Computed values

PW6B95-D3(BJ)//ωB97X-D3(BJ) predicts that the gas-phase oxidative addition CoCp(CO) + N2H4 → Co(NH2)2Cp(CO) (remark: the same calculation in ωB97M-V missed its lab check on transition metals' reaction enthalpies) has a ΔH_rxn at 298 K of -25.6 kJ/mol. PBEsol at r²SCAN's lattice predicts that a defect pair of carbon substituting for nitrogen and the oxygen vacancy (CN–VO) in orthorhombic disilicon dinitride oxide (space group Cmc2_1) (charge 0, C1 symmetry, atom: the defect's C, with 3 Si as neighbours) has a highest single-atom vibrational wavenumber with all other atoms frozen of 869 1/cm. DD-PBE0 on HSE06 geometries gives a selenium-vacancy complex (SeSi–VSi) in diamond cubic silicon (charge 0, spin 1, about C3v symmetry, nucleus: Si with 4 Si at 2.35 to 2.37 Å, 2.37 Å from the atom with the most spin, mean of 6 alike) (remark: the ground state is unsure) an atomic spin population (Voronoi partitioning) of 0.048 electrons. DLPNO-CCSD(T)/CBS//B3LYP-D4 plus ωB97M-V/SMD solvation predicts that the Ge–O bond-breaking reaction between the F⁻ ion and GeH3-OH under aqueous conditions (3 further explicit waters, etchant at 1 mol/L, associative path) (remark: this method missed its lab check) has a Gibbs free energy of association of the separated reactants into the reactant complex at 25 °C of 29.3 kJ/mol, a G_rel of the intermediate (adduct, 25 °C, separated reactants as reference) of 46.2 kJ/mol and a Gibbs free energy change from the separated reactants to the product complex at 25 °C of 46.3 kJ/mol. B2GP-PLYP-D3(BJ)//ωB97X-D3(BJ) predicts that the gas-phase DEA pathway from GaCl(NH2) to the fragment anion NH2⁻ and its neutral counterpart GaCl (remark: not checked against measurements) has a thermochemical threshold E_th(0 K) of 0.72 eV. r²SCAN+rVV10 predicts that an antiparallel bilayer of SnS2 with its upper layer shifted 5/12 of the cell's long diagonal from AbC CbA stacking (at +4% biaxial strain, sites lettered from the bottom, anions in capitals, AbC AcB is at 1/3) (remark: not checked against measurements) has a relative energy ΔE (reference: AbC AcB stacking) of 12.49 meV per unit cell, a vertical distance between the nearest atomic planes of adjacent layers of 3.058 Å and an out-of-plane potential difference (top minus bottom, in vacuum) of 10.4 mV. r²SCAN ΔSCF on r²SCAN+rVV10 geometries predicts that a C atom (in C2H8HfInO3; bonded to 3 H and In; one of 2 alike) of the adsorbed product of the step Hf-O-H* + InMe3 → Hf-O-InMe2* + CH4 (earlier: HfCl4 binds at O-H and loses Cl as HCl, then H2O replaces the grafted group's Cl with OH, releasing HCl (three times)) on α-cristobalite SiO2(101) with 4.9 single silanols per nm² (coverage 0.61 per nm²) (remark: not checked against measurements; the product may have lower forms) has a C 1s binding energy shift with respect to C bound to 3 H and one In in gaseous trimethylindium of 0.05 eV, an initial-state part of the C 1s shift (relative to C bonded to 3 H and In in gaseous InMe3) of 0.73 eV and a final-state (screening) part of the C 1s shift (relative to C bonded to 3 H and In in gaseous InMe3) of -0.68 eV. LAK on r²SCAN geometries gives an O atom (bonded to 1 In, 1 Ga and 1 Zn; to 2 In, 1 Ga and 1 Zn without the defect; 2.63 Å from the defect) at an O vacancy holding one H (charge -1; as H on metal; the missing O was bonded to 1 In, 1 Ga and 2 Zn; nearest metals In at 1.7 Å, In at 2.1 Å, Zn at 2.2 Å, Ga at 2.7 Å and Zn at 3.2 Å) in amorphous indium gallium zinc oxide with an atomic ratio of In:Ga:Zn = 1:1:2 (remark: such values missed their lab check; a learned potential made the glass; metals trap two of the electrons, and in HSE06 such forms are almost never as stable as charge +1; includes a lasting rearrangement of the glass; the sign means little, as η is near 1) a ¹⁷O NMR quadrupolar coupling parameter C_Q of 3.08 MHz. a mean-field microkinetic model on optB88-vdW//rev-vdW-DF2 (worse than guessing on published processes) gives thermal ALD of CoAl on Al/Co-terminated CoAl(110) from Co(acac)3, then Al(CH3CH(CH2)CH3)3 (doses: 10 Pa for 2 s then 100 Pa for 10 s, with 5 s purges, acac: acetylacetonate) (remark: this model missed its lab check; the model has no sink for the precursor's carbon, so any that stays limits growth; no growth of CoAl, with solid C favoured; that may be false, as this functional puts deposition too far uphill; not yet steady) a net growth per cycle (GPC) of Al at 400 °C of 0.042 atoms/nm² and a net growth per cycle (GPC) of Co at 400 °C of 0.00 atoms/nm². PW6B95-D3(BJ)//ωB97X-D3(BJ) (ωB97X-V for some structures) predicts that the bimolecular oxidative-addition reaction between Ru(C6H6)(g) and H2O(g) producing RuH(C6H6)(OH)(g) (remark: the same calculation in ωB97M-V missed its lab check on activation energies) has a ΔH‡ (298 K, singlet path, vs. separated reactants) of 27.5 kJ/mol. HSE06 ΔSCF on r²SCAN geometries gives an O atom (of a hydroxyl; neighbours Ga at 1.94 Å (which has 5 O), Zn at 2.25 Å (5 O), In at 2.39 Å (5 O); H at 0.969 Å; 0.97 Å from the defect) at an O vacancy holding two H (charge +2; as one H on metal and a hydroxyl; the missing O was bonded to 3 In and 1 Zn; nearest metals In at 2.0 Å, In at 2.3 Å, In at 2.4 Å, Zn at 2.4 Å and Zn at 3.0 Å) in InGaZnO4 in the amorphous phase (remark: a learned potential made the glass; without the cell's charged background, about 0.2 eV higher per unit of positive charge) a XPS chemical shift ΔE_b of the O 1s level relative to its mean in the defect-free film of 1.91 eV. HSE06 ΔSCF on r²SCAN+rVV10 geometries gives a Si atom (bonded to 4 O, and to 2 O of the surface) of intact adsorbed Si(OEt)4 on (-111)-oriented monoclinic HfO2 after surface hydroxylation (2.3 × 10¹⁴ terminal and 2.3 × 10¹⁴ bridging OH groups/cm²) (coverage 0.76 per nm²) (remark: not checked against measurements) a core-level Si 2p3/2 binding-energy shift (relative to Si bonded to 4 O in gaseous Si(OEt)4) of -0.07 eV. detailed balance with unit sticking on r²SCAN+rVV10//rev-vdW-DF2 gives MoBr4 adsorbed on the Si-terminated (10-11) surface of hexagonal MoSi2 (remark: the same calculation in rev-vdW-DF2 missed its lab check on binding energies; the surface itself rearranges) a log10 of the rate constant for desorption in s⁻¹ at 200 °C of -15.5, a log10 of the rate constant for desorption in s⁻¹ at 300 °C of -9.6 and a log10 of the rate constant for desorption in s⁻¹ at 400 °C of -5.4. scalar-relativistic CCSD(T) predicts that the Mn + Zr system (two neutral atoms in free space) (lowest electronic state found, relative to the separate atoms) (remark: not checked against measurements) has an interaction potential at an internuclear distance of 0.8 Å of 294.9 eV, an interaction potential at an internuclear distance of 0.9 Å of 167.9 eV, an interaction potential at an internuclear distance of 1 Å of 97.68 eV, an interaction potential at an internuclear distance of 1.1 Å of 57.15 eV, an interaction potential at an internuclear distance of 1.2 Å of 32.82 eV and an interaction potential at an internuclear distance of 2 Å of -0.239 eV. ωB97M-V/SMD//B3LYP-D4 predicts that the aqueous Si(OH)2F-OSiH3 + H2PO4⁻ reaction (Si–O cleavage, SiO2 cluster model) (3 further explicit waters, etchant at 1 mol/L, associative path) (remark: this method missed its lab check) has a gas-phase electronic energy component of the Gibbs free energy of activation at 25 °C of -117.9 kJ/mol, an implicit solvation term in ΔG‡ (25 °C) of 94.0 kJ/mol, a ΔZPE‡ at 25 °C of 10.5 kJ/mol, a thermal enthalpy contribution to ΔG‡ at 25 °C of -2.9 kJ/mol and a −TΔ‡S (25 °C) of 60.8 kJ/mol. optB88-vdW//rev-vdW-DF2 gives loss of one I atom from adsorbed SiFI to the surface, forming SiF* and I*, on Si-terminated NiSi2(111) (remark: not checked against measurements) a reaction energy with each species adsorbed separately of -0.12 eV.